reaction Co(Cp)* → Co* + (Cp)* on Al/Co-terminated CoAl(110); rev-vdW-DF2 (remark: this method puts whole depositions too far uphill; the program warned about an electronic state); surface reaction energy ΔE, each adsorbate in its own cell: 0.71 eV
Ru(0001) + 1.3 Br/nm² (adsorbed on the bare surface), reaction Br(g) → Br(surface), lateral cell area of 0.76 nm²; rev-vdW-DF2//r2SCAN+rVV10 (remark: r2SCAN+rVV10 missed its lab check); mean reaction energy between zero coverage and this coverage: -3.72 eV
OH(ads) on surface-fluorinated monoclinic-phase HfO₂(-111) with 18.3 F per 100 Å², molecular adsorption, coverage 0.76 nm⁻²; r2SCAN+rVV10 (remark: the surface is metastable, as it has a lower form; a bond of the surface opens); d_min(O_ads-Hf_surf): 2.07 Å; largest change in O-H bond length on adsorption: -0.008 Å
aqueous conversion of [Ni(C10H12N2O8)(H2O)]²⁻ (octahedral, triplet, ligand bound by 2 amine N and 3 carboxyl O) to [Ni(C10H12N2O8)]²⁻ (octahedral, triplet, ligand bound by 2 amine N and 4 carboxyl O), balanced by liquid water; ligand, in any protonation state: ethylenediaminetetraacetate; LC-ωPBE-D3(BJ)/SMD//B3LYP-D4 with no outer waters (remark: not checked against measurements; a species may have a lower form); ΔG⦵ at 25 °C: -20.0 kJ/mol
underdense amorphous InGaZnO₄ of density 5.24 g/cm³, O atom (bonded to 2 In and 1 Zn at 1.90 to 2.13 Å), non-defective cell, melt-quench realization 5; r2SCAN with semicore states (remark: such values missed their lab check; a learned potential made the glass); ¹⁷O QCC (C_Q): 5.48 MHz
one Ca atom on free-standing graphene with a six-atom hole (one ring) whose 6 rim atoms each carry one H; HSE06+rVV10 on r2SCAN+rVV10 geometries (remark: not checked against measurements); through-sheet diffusion barrier from where the atom lands: 1.71 eV
a free-standing (100) film of 8 cation layers cut from tetragonal (P42/nmc) Hf0.5Zr0.5O2, indexed on a 3.6 × 3.6 × 5.2 Å cell, Hf and Zr in alternate planes, with 3 × (O replaced by 2 F) on each face per 37 Å² cell; one-shot HSE06 on r2SCAN+rVV10 orbitals and geometries (remark: not checked against measurements; it may have no barrier to the lower form; only metastable; the k-mesh can miss a band edge); EEA from the bulk CB edge on the high-vacuum-level side of the film: 4.63 eV; electron affinity χ of the lower-E_vac face, referenced to the bulk conduction band minimum: 3.98 eV
fluorine substituting for oxygen in amorphous indium gallium zinc oxide (In:Ga:Zn = 3:1:2), for EF at the conduction band minimum and ½F₂ and ½O₂ reservoirs, at the oxygen site formerly bound to indium at 2.09, 2.10 and 2.15 Å; HISS (remark: a learned potential made the glass; not checked against measurements; one site in one model); ΔEf (charge +1): -0.67 eV
gaseous MoO(acac), name: (acetylacetonato)oxomolybdenum; r2SCAN-D4//ωB97X-D3(BJ) (remark: not checked against measurements; a ground state's spin is unsure); ionization energy without geometry relaxation: 6.57 eV; IE_ad: 6.50 eV; vertical EA: 0.87 eV; EA_ad: 1.10 eV
single Co adatom on fcc Co(100); transition-state theory on r2SCAN+rVV10 with RPBE's prefactor (remark: this method missed its lab check on barriers; the prefactor is assumed, and may be tenfold off); exchange rate per path with a surface atom at 25 °C: 2.4e-17 s⁻¹; exchange rate per path with a surface atom at 100 °C: 1.7e-11 s⁻¹; exchange rate per path with a surface atom at 250 °C: 8.3e-05 s⁻¹; exchange rate per path with a surface atom at 400 °C: 0.42 s⁻¹
clean (001)-oriented C54 TiSi₂ surface, surface Ti atom (bonded to H and 8 Si, and to Ge of the adsorbate; level with the adsorbate-free surface's top heavy atom; one of 2 alike) beside intact adsorbed GeH4, 0.64 nm⁻² coverage; RPBE ΔSCF on r2SCAN+rVV10 geometries (remark: its lab check passed, but had no case like this; the thin slab distorts; the surface is metastable, as it has a lower form; partly dissociated, with a bond stretched by over 18%; at best metastable, as a reacted form is lower); Ti 2p3/2 core-level shift with respect to the substrate line: 0.57 eV
Nb₂AlC MAX phase; PBEsol + Boltzmann transport (remark: the same calculation in r2SCAN missed its lab check); ρa(295 K), phonon-limited: 12.0 μΩ·cm; electron-phonon resistivity at 295 K along [001]: 53.0 μΩ·cm; direction-averaged phonon-limited resistivity at 295 K: 16.2 μΩ·cm
gas-phase dipolar dissociation e⁻ + Rh(CO)(NH₃) → Rh(NH₃)⁻ + CO⁺ + e⁻; ωB97M-V//ωB97X-D3(BJ) (remark: not checked against measurements); reaction threshold energy from thermochemistry at 0 K: 16.59 eV
gaseous CuCp(N2)⁻, doublet, anion of: (cyclopentadienyl)(dinitrogen)copper; ωB97X-D3(BJ) (remark: the ion is at best metastable); zero point energy (ZPE): 2.399 eV
4H-SiC [P6₃mc], H–Cl complex (Hᵢ–Cl_C), 4H host, defect with charge 0 and Cs point-group symmetry; HSE06 at r2SCAN's lattice; H–Si bond length at the defect: 1.480 Å
amorphous phase of In-Ga-Zn-O with 1:1:2 cation stoichiometry, O atom (bonded to 1 In, 1 Ga and 2 Zn at 1.91 to 2.15 Å) (the higher in coupling of 2 such), non-defective cell, melt-quench realization 4; LAK on r2SCAN geometries (remark: such values missed their lab check; a learned potential made the glass); ¹⁷O QCC (C_Q): 2.28 MHz
O vacancy near the monoclinic-HfO₂(001)/amorphous-SiO₂ interface, 0.6 Å deep in the a-SiO₂ layer measured from interface 2, bonded to 1 Hf and 1 Si; HISS (remark: one site in one model; a metastable level in HSE06; the same calculation in HSE06 missed its lab check); CTL (+1/0) relative to the m-HfO₂ VBM: 3.79 eV
gaseous InF2(C2H5); HSE06-D3(BJ)//r2SCAN+rVV10 (remark: only r2SCAN+rVV10 has a lab check's verdict); E_dim per dimer (negative = bound): -2.05 eV
PI₂ + I⁻ channel of DEA to gaseous PI₃; CCSD(T)//ωB97X-D3(BJ) (remark: not checked against measurements); reaction threshold energy from thermochemistry at 0 K: -1.16 eV
aqueous cleavage of the Si-Si bond of Si(OH)-Si at a corner of a ten-atom cage cut from silicon and capped with H, as on a (111) face (a cluster model of silicon) by water, associative pathway in pure water, 3 extra explicit H2O; r2SCAN-D4/SMD//B3LYP-D4 (remark: this method missed its lab check); reactant-complex free energy at 25 °C, referenced to the free reactants: 11.1 kJ/mol; relative Gibbs energy of intermediate 1 (adduct, 25 °C, separated reactants = 0): 81.8 kJ/mol; ΔG(separated reactants → Int2) at 25 °C, with the bond cleaved and a new substituent on the central atom: 92.6 kJ/mol; relative free energy of the product complex (PC) at 25 °C, with the sum of the isolated reactants set to zero: -55.0 kJ/mol
tetragonal Pt2 Si1 [I4/mmm], Si-site vacancy (V_Si); r2SCAN meta-GGA (remark: this method missed its lab check on diffusion in compounds); effective energy of formation of the defect at 300 °C, stoichiometric crystal: 1.16 eV
wurtzite GaN [P63mc], B on Ga's site next to Mg on Ga's site, charge -1, atom: N with 1 B at 1.59 Å, 2 Ga at 1.96 to 1.97 Å and 1 Mg at 2.09 Å, 1.6 Å from the defect; r2SCAN ΔSCF (remark: such values missed their lab check); N 1s core-level shift (CLS) referenced to the ideal bulk crystal: -0.76 eV; N 1s BE shift due to initial-state effects, relative to the perfect lattice: -0.93 eV; final-state term of the N 1s CLS (referenced to the defect-free bulk): 0.17 eV
wurtzite ZnO [P6₃mc], Hf atom occupying a Zn lattice site (Hf_Zn), 1×10²⁰ cm⁻³ of defects in the +2 charge state, neglecting phonon-carrier scattering; r2SCAN + T-matrix and Boltzmann transport (remark: this method missed its lab check on dopants that give free carriers; the defect's scattering is probably a little low; the change in the bonds probably reaches beyond the atoms calculated); average phonon-defect relaxation rate 1/τ at 1.5 THz, force-constant change only: 76 ns⁻¹; average phonon-defect relaxation rate 1/τ at 2 THz, force-constant change only: 46 ns⁻¹; average phonon-defect relaxation rate 1/τ at 3 THz, force-constant change only: 39 ns⁻¹; average phonon-defect relaxation rate 1/τ at 4 THz, force-constant change only: 34 ns⁻¹
tetragonal (P42/nmc) HfO2 with Y on 6.25% of the cation sites and compensating vacancies on 1.56% of the O sites, clamped to the polar phase's (111) plane at 0% biaxial strain, in its own lowest orientation, one quasi-random Hf30Y2O63 cell; DFT-LDA (remark: not checked against measurements); short lattice constant of the pseudocubic cell: 5.026 Å; pseudocubic lattice parameter bpc, with apc ≤ bpc ≤ cpc: 5.036 Å; longest cell edge in the pseudocubic setting: 5.096 Å